| Formula | Case | Method | Remark | Quadrupole coupling constant C_Q of ¹¹⁵In [MHz] | Asymmetry parameter η of the electric field gradient tensor |
|---|---|---|---|---|---|
| amorphous InGaZnO4 of low density (5.53 g/cm³) | In atom (with a share of the trapped electrons; neighbours O at 2.22, 2.31, 2.36 and 2.43 Å; nearest metal Zn at 2.96 Å; 2.47 Å from the defect) at interstitial H (charge -1; as a hydroxyl; nearest metals Zn at 2.4 Å, In at 2.5 Å, In at 2.5 Å, In at 2.6 Å and Ga at 2.9 Å) | LAK on r2SCAN geometries | such values missed their lab check, which had only other elements; a learned potential made the glass; it may ionize in a larger cell; metals trap two of the electrons, and in HSE06 such forms are almost never as stable as charge +1 | 173 | 0.69 |